First-principles data

Compound	Space group	System	Functional	Remark	Result
rock-salt hafnium nitride	Fm-3m, No. 225	-	PBEsol	doubtful	mean distance to the closest neighbouring atom 2.245 Å; average distance from the Hf site to its 6 nearest neighbors 2.245 Å
HfTiCN	P3m1, No. 156	at the lattice parameters of HfZrCN	PBE	-	mean distance to the closest neighbouring atom 2.288 Å; average distance from the Ti site to its 6 nearest neighbors 2.292 Å
AuInO3	C2/c, No. 15	-	PBE	doubtful	mean distance to the closest neighbouring atom 2.049 Å
In3GaAl2N6	Cm	-3% uniaxial strain along [100], other dimensions held	PBEsol	-	mean distance to the closest neighbouring atom 1.942 Å; distance from nitrogen to the closest atom in its first coordination shell 1.856 Å; d_max from N to its first coordination shell 2.159 Å
HfNb3WC5	R3m, No. 160	biaxially strained by +1% in the (0001) plane, cell otherwise fixed	PBEsol	-	mean distance to the closest neighbouring atom 2.227 Å; distance from carbon to the closest atom in its first coordination shell 2.176 Å; d_max from C to its first coordination shell 2.292 Å
Li5PS4Cl2	Amm2, No. 38	biaxially strained by +1% in the (001) plane, cell otherwise fixed	r2SCAN	-	mean distance to the closest neighbouring atom 2.227 Å; distance from sulfur to the closest atom in its first coordination shell 2.051 Å; d_max from S to its first coordination shell 2.053 Å
CuCdAsBr	-	2D sheet, at the lattice parameters of CuZnAsBr	PBEsol	-	mean distance to the closest neighbouring atom 2.482 Å; thickness between the outermost atoms 4.220 Å; average distance from the Cd site to its 7 nearest neighbors 2.825 Å
Hf3Te4	R-3m	+1.5% biaxial strain in the (0001) plane, other dimensions held	PBE+D3(BJ)	-	mean distance to the closest neighbouring atom 2.848 Å; distance from hafnium to the closest atom in its first coordination shell 2.839 Å; d_max from Hf to its first coordination shell 3.204 Å
In2Sb2SeS2Te3	-	2D sheet	PBE	-	mean distance to the closest neighbouring atom 2.777 Å; thickness between the outermost atoms 7.321 Å; length of lattice vector a 4.082 Å; b-axis lattice constant 7.138 Å; average distance from the In site to its 6 nearest neighbors 2.915 Å
K2TaNbO6	P4/mmm, No. 123	uniaxial ε_[001] = +2.4%, ε_⊥ = 0	PBE	-	mean distance to the closest neighbouring atom 2.189 Å; distance from niobium to the closest atom in its first coordination shell 2.013 Å; d_max from Nb to its first coordination shell 2.063 Å
V6AlSb	Pm-3	on the lattice of Nb6AlSb	PBE	doubtful	mean distance to the closest neighbouring atom 2.514 Å
CaIn2C2	P2/m, No. 10	-	r2SCAN	doubtful	mean distance to the closest neighbouring atom 2.274 Å